Simulation summary

compound; symmetry; method; result
Ba3Sb2P4; P21/c; r2SCAN meta-GGA; "D_calc 4.61 g/cc; energy relative to competing phases 63 meV per atom; E_coh 3.66 eV/atom"
ordered Ag3AuTe1.5S0.5; #44; r2SCAN+rVV10; "D_calc 8.79 g/cc; E_coh 3.14 eV/atom"
Nb4Zr3N8; #8; r2SCAN meta-GGA; "D_calc 7.12 g/cc; energy relative to competing phases 54 meV per atom; E_coh 6.91 eV/atom; density of states at the Fermi level 0.04 per eV per atom"
MoMn3N4; #164; r2SCAN meta-GGA; "D_calc 6.86 g/cc; energy relative to competing phases 4 meV per atom; E_coh 4.92 eV/atom; density of states at the Fermi level 0.12 per eV per atom"
Ni2LaNO5; #1; r2SCAN+U; "D_calc 5.16 g/cc; energy relative to competing phases 64 meV per atom"
TiGaN; #63; r2SCAN meta-GGA; "D_calc 5.76 g/cc; energy relative to competing phases 66 meV per atom; E_coh 5.33 eV/atom; density of states at the Fermi level 0.34 per eV per atom"
CuHfTaTe5; P21/m; r2SCAN+rVV10; "D_calc 7.86 g/cc; energy relative to competing phases 24 meV per atom; E_coh 4.51 eV/atom; density of states at the Fermi level 0.17 per eV per atom"
Mn2Zn3Sb4; Cmce; r2SCAN+rVV10; "D_calc 7.08 g/cc; energy relative to competing phases 59 meV per atom; E_coh 2.65 eV/atom; density of states at the Fermi level 0.33 per eV per atom"
RuSr3Sb3; #156; r2SCAN meta-GGA; "D_calc 5.02 g/cc; energy relative to competing phases 87 meV per atom; E_coh 3.68 eV/atom; density of states at the Fermi level 0.19 per eV per atom"
Mn2AlO2F3; Cm; r2SCAN+U; "D_calc 4.00 g/cc; energy relative to competing phases 50 meV per atom"
WNbGaO6; #2; r2SCAN meta-GGA; "D_calc 7.56 g/cc; energy relative to competing phases 38 meV per atom; E_coh 6.18 eV/atom"
BC3N; #166; r2SCAN meta-GGA; "D_calc 2.20 g/cc; energy relative to competing phases 4 meV per atom; E_coh 7.31 eV/atom; density of states at the Fermi level 0.00 per eV per atom"